r2SCAN+rVV10 gives C₉H₁₀CuN₆O (P1̄) a magnitude of e²qQ/h at the O site of 6.59 MHz and a highest nuclear quadrupole resonance frequency of oxygen of 1.83 MHz. r2SCAN gives Na₄MgTeO₆ (C2) an electron band mass of 0.46 m0. r2SCAN gives Ca₄SiP (I4₁/amd) a real part of the dielectric constant at a wavelength of 633 nm of 7.6 and an imaginary part of the dielectric constant at a wavelength of 633 nm of 3.9. r2SCAN predicts that Ba2Rh2Si (C2/c) has a volume-normalized absorption cross section of a small nanosphere in water (400–700 nm) of 17 μm²/μm³ and a volume-normalized absorption cross section of a small nanosphere in water (700–1350 nm) of 6.1 μm²/μm³. r2SCAN shifted to the HSE06 gap gives the bismuth vanadium oxide Bi₄V₂O₁₁ (P1̄) an optical absorption edge at 1 μm⁻¹ (direct transitions only) of 3.35 eV, a calculated absorption onset relative to the band gap of 0.05 eV, an optical absorption edge at 10 μm⁻¹ (direct transitions only) of 3.79 eV, an optical absorption coefficient for vertical transitions at a wavelength of 589 nm of 0.00 per μm and an ideal solar cell efficiency η (thickness L = 0.5 μm, direct absorption) of 1.9 %. r2SCAN gives Li₂AuCd₂ intermetallic (C2/m) a formation energy of -0.36 eV/atom. r2SCAN predicts that Ba2Mg6Sn3 (P-62m) has a plasma energy of 2.08 eV, an RMS Fermi velocity of 3.82 ×10⁵ m/s, a resistivity–mean free path product (ρλ) of 45.6 ×10⁻¹⁶ Ω m², a lowest free-carrier plasma energy of 1.48 eV, a plasma frequency along the direction where it is highest of 2.94 eV and a figure of merit ρλ along the optimal transport axis of 23.6 ×10⁻¹⁶ Ω m². r2SCAN+rVV10 predicts that SrCuBi₂ intermetallic (P4/nmm) has a visible transmittance T_vis at a film thickness of 10 nm of 64 %, a spectral extent of optical hyperbolicity of 0.38 eV and an average interband ε₂ between 800 and 2500 nm of 20.